Simulation summary

gaseous Se(iPr)2, name: diisopropylselenium by ωB97X-D3(BJ) → charge on the Se atom from Hirshfeld population analysis (HPA) -0.02 e, Hirshfeld charge on each isopropyl ligand 0.01 e
gaseous Se(NCO)2⁻, doublet, anion of: bis(isocyanato)selenium by ωB97X-D3(BJ) → charge on the Se atom from Hirshfeld population analysis (HPA) 0.04 e, Hirshfeld charge on each isocyanato ligand -0.52 e, spin population (Hirshfeld) of the selenium atom 0.73, Hirshfeld spin population on each isocyanato ligand 0.14
gaseous SeH(CF3)⁻, doublet, anion of: hydrido(trifluoromethyl)selenium by ωB97X-D3(BJ) → charge on the Se atom from Hirshfeld population analysis (HPA) -0.51 e, charge on the H atom from Hirshfeld population analysis (HPA) -0.01 e, total Hirshfeld charge of the CF₃ fragment -0.48 e, spin population (Hirshfeld) of the selenium atom 0.49, spin population (Hirshfeld) of the hydrogen atom 0.01, spin population on CF₃ (Hirshfeld) 0.49
gaseous Se(NCO)2⁺, doublet, cation of: bis(isocyanato)selenium by ωB97X-D3(BJ) → charge on the Se atom from Hirshfeld population analysis (HPA) 0.72 e, least positive Hirshfeld charge on one isocyanato ligand 0.13 e, most positive Hirshfeld charge on one isocyanato ligand 0.15 e, spin population (Hirshfeld) of the selenium atom 0.60, lowest Hirshfeld spin population on one isocyanato ligand 0.19, highest Hirshfeld spin population on one isocyanato ligand 0.21
gaseous Se(SH)2⁻, doublet, anion of: bis(sulfanyl)selenium by ωB97X-D3(BJ) → charge on the Se atom from Hirshfeld population analysis (HPA) -0.27 e, Hirshfeld charge on each SH ligand -0.36 e, spin population (Hirshfeld) of the selenium atom 0.52, Hirshfeld spin population on each sulfanyl ligand 0.24
gaseous SeS⁻, doublet, anion of: selenium monosulfide by ωB97X-D3(BJ) → charge on the Se atom from Hirshfeld population analysis (HPA) -0.49 e, charge on the S atom from Hirshfeld population analysis (HPA) -0.51 e, spin population (Hirshfeld) of the selenium atom 0.53, spin population (Hirshfeld) of the sulfur atom 0.47
gaseous SeH(NEtMe), name: (ethylmethylamido)hydridoselenium by ωB97X-D3(BJ) → charge on the Se atom from Hirshfeld population analysis (HPA) 0.04 e, Hirshfeld charge on the terminal H atom bonded to the central Se 0.02 e, net charge on the NEtMe moiety from Hirshfeld population analysis -0.06 e
gaseous SeH(SMe)⁺, doublet, cation of: hydrido(methanethiolato)selenium by ωB97X-D3(BJ) → charge on the Se atom from Hirshfeld population analysis (HPA) 0.38 e, Hirshfeld charge on the terminal H atom bonded to the central Se 0.12 e, Hirshfeld charge on the methanethiolato ligand 0.50 e, spin population (Hirshfeld) of the selenium atom 0.46, Hirshfeld spin population on the terminal H atom bonded to the central Se 0.01, Hirshfeld spin population on the methanethiolato ligand 0.53